At the HSE06 level, the (001) surface of orthorhombic CaFe5O7 [Cmcm] (Fe-terminated, with O beneath, from the bulk band edges) shows a VBM depth below vacuum of 5.41 eV.